Calculated properties

Nb$_3$Se (Pm$\bar{3}$n) | r²SCAN+rVV10 | energy of formation -0.2 eV/atom
CrPt$_2$Al (P4/mmm) | DFT-LDA (remark: doubtful: it includes the strain energy of another functional's geometry) | energy of formation -0.5 eV/atom
Mg2Sn2S3Se (R-3m) | PET-OMAD-S (machine-learned potential) | energy of formation -0.9 eV/atom
ScHfPt$_4$Si$_2$ (Amm2) | vdW-DF3-opt2 | energy of formation -1.1 eV/atom
CsNaLiSb (P2$_1$/m) | DFT (PBEsol) | energy of formation -0.5 eV/atom
Cd$_4$MnPd$_5$ (P4/mmm), ferromagnetic configuration | HSE06 hybrid DFT | energy of formation -0.6 eV/atom
Mg$_2$Y$_3$In (Cmmm) | MACE-MPA-0 (machine-learned potential) | energy of formation -0.3 eV/atom
RhGe2 (Fm-3m) | DFT (PBEsol) | energy of formation -0.4 eV/atom
Ta$_3$Nb$_3$W$_4$Mo$_4$ (Cmmm) | SOGGA (remark: doubtful: it includes the strain energy of another functional's geometry) | energy of formation -0.1 eV/atom
C$_{12}$H$_{16}$HgN$_2$S$_8$ (C2/m) | r²SCAN+D3(BJ) | energy of formation 0.0 eV/atom
ordered MoAs$_{0.5}$P$_{0.5}$ (Pmm2) | OFR2 | energy of formation -0.5 eV/atom
LaTiAgN (Cmcm) | r2SCAN meta-GGA | energy of formation -1.0 eV/atom
BaCaSnO$_4$ (Cmc2$_1$) | SevenNet-0 (machine-learned potential) | energy of formation -2.4 eV/atom
BeZnPb$_2$As$_4$ (I$\bar{4}$2m) | PBEsol+D3 | energy of formation 0.0 eV/atom
TiMo$_3$S$_6$Te$_2$ (P3m1) | HSE06+D3(BJ) (remark: doubtful: it includes the strain energy of another functional's geometry) | energy of formation -0.9 eV/atom
Li$_3$AgI$_4$ (Amm2) | HSE06 hybrid DFT | energy of formation -1.2 eV/atom
In$_6$C$_3$N$_2$ (R$\bar{3}$m) | MACE-MPA-0 (machine-learned potential) | energy of formation 0.7 eV/atom
triclinic C₁₂H₁₆Cl₂AgN₄O₈ (P1̄) | rVV10 | energy of formation -0.1 eV/atom
cubic Laves phase LaAl2 (Fd-3m) | mBEEF | energy of formation -0.5 eV/atom; vs expt.: formation enthalpy = -36 kcal/mol (298 K)
NbSn2S6 (C2/m) | HSE06+D3(BJ) (remark: doubtful: it includes the strain energy of another functional's geometry) | energy of formation -0.7 eV/atom
SrPb$_4$O$_5$ (C2/m) | DFT (PBEsol) | energy of formation -1.4 eV/atom
V$_9$Nb$_4$ (R$\bar{3}$m) | HSE06 hybrid DFT (remark: doubtful: it includes the strain energy of another functional's geometry) | energy of formation 0.0 eV/atom
Mg2Au2Ga (Fdd2) | PET-MAD-S 1.6 (machine-learned potential) | energy of formation -0.4 eV/atom
SnHfBr$_6$ (C2/m) | PET-OMat-S+D3(BJ) (machine-learned potential) | energy of formation -1.4 eV/atom
Cs$_3$GeSb$_3$ (Cm) | MACE-MPA-0 (machine-learned potential) | energy of formation -0.3 eV/atom
LiNi$_5$ (R32) | MACE-MPA-0 (machine-learned potential) | energy of formation 0.0 eV/atom
Pb2AgCuS2F2 (P-4m2) | DFT-LDA (remark: doubtful: it includes the strain energy of another functional's geometry) | energy of formation -1.1 eV/atom
Zn$_4$C (Pm$\bar{3}$m) | r2SCAN meta-GGA | energy of formation 0.6 eV/atom
CoNiCu (P4/nmm) | MACE-MPA-0 (machine-learned potential) | energy of formation 0.0 eV/atom
CrTiSiC$_3$ (P3m1) | r2SCAN meta-GGA | energy of formation 0.0 eV/atom
Ir$_2$TiCuAl$_2$ (P4mm) | PET-OMat-S (machine-learned potential) | energy of formation -0.5 eV/atom
ordered Sn$_{0.0625}$Ge$_{0.875}$Si$_{0.0625}$ (R3m) | SOGGA11 (remark: doubtful: it includes the strain energy of another functional's geometry) | energy of formation 0.0 eV/atom